Computed values

Calculations on tetragonal Ba4SnSb4 [P42/nmc] with r2SCAN+rVV10 yield a mean phonon frequency of 87 1/cm, a Debye temperature θD from the average phonon frequency of 166 K, a largest frequency gap in the phonon band structure of 28 1/cm, a zero-point vibrational energy (ZPVE) of 16.1 meV atom⁻¹ and a specific heat at constant volume at 298 K of 0.191 J g⁻¹ K⁻¹.

With r2SCAN+rVV10, we obtain for tetragonal TlAlSe2 [I4/mcm] a thallium phonon band centre of 41 1/cm, an aluminum phonon band centre of 303 1/cm and a selenium phonon band centre of 134 1/cm.

With DFT (r2SCAN), we obtain for rock-salt titanium mononitride [Fm-3m] a titanium phonon band centre of 253 1/cm and a nitrogen phonon band centre of 534 1/cm.

With r2SCAN+rVV10, we obtain for orthorhombic NbF5 (niobium(V) fluoride) [Pmc21] a niobium phonon band centre of 264 1/cm and a fluorine phonon band centre of 313 1/cm.

With r2SCAN+rVV10, we obtain for tetragonal ordered Mg0.5Cd0.5Se [P-4m2] a magnesium phonon band centre of 249 1/cm, a cadmium phonon band centre of 100 1/cm and a selenium phonon band centre of 142 1/cm.

With DFT (r2SCAN), we obtain for monoclinic InAl2N3 [Cc] an indium phonon band centre of 169 1/cm, an aluminum phonon band centre of 424 1/cm and a nitrogen phonon band centre of 585 1/cm.

Calculations on hexagonal V5Ge3 [P63/mcm] with DFT (r2SCAN) yield a vanadium phonon band centre of 226 1/cm and a germanium phonon band centre of 205 1/cm.

Calculations on triclinic SrCuCr2O8 [P-1] with DFT (r2SCAN) yield a strontium phonon band centre of 84 1/cm, a copper phonon band centre of 192 1/cm, a chromium phonon band centre of 446 1/cm and an oxygen phonon band centre of 441 1/cm.

Calculations on monoclinic ordered Sn0.75Ge0.25S [Pm] with r2SCAN+rVV10 yield a tin phonon band centre of 95 1/cm, a germanium phonon band centre of 126 1/cm and a sulfur phonon band centre of 209 1/cm.

With r2SCAN+rVV10, we obtain for orthorhombic Sr2ZnAs2 [Cmc21] a strontium phonon band centre of 118 1/cm, a zinc phonon band centre of 123 1/cm and an arsenic phonon band centre of 143 1/cm.

With r2SCAN+U, we obtain for RbFe(SO4)2 [P-3] a rubidium phonon band centre of 72 1/cm, an iron phonon band centre of 243 1/cm, a sulfur phonon band centre of 682 1/cm and an oxygen phonon band centre of 508 1/cm.

With DFT (r2SCAN), we obtain for tetragonal Li2EuGeS4 [I-42m] a lithium phonon band centre of 313 1/cm, a europium phonon band centre of 77 1/cm, a germanium phonon band centre of 216 1/cm and a sulfur phonon band centre of 231 1/cm.